{"formula": "niobium diarsenide", "sg": "C2/m", "case": "(100) facet, slab thickness = 12.3 Å", "xc": "PBE", "mean nearest-neighbour distance [angstrom]": 2.640, "vertical distance between the film's topmost and bottommost nuclei [angstrom]": 10.65, "closest atom–atom distance [angstrom]": 2.569}
{"formula": "Ge₃SSeTe", "sg": "Cm", "case": "(010) facet, slab thickness = 7.9 Å", "xc": "PBEsol", "mean nearest-neighbour distance [angstrom]": 2.547, "vertical distance between the film's topmost and bottommost nuclei [angstrom]": 6.391, "closest atom–atom distance [angstrom]": 2.432}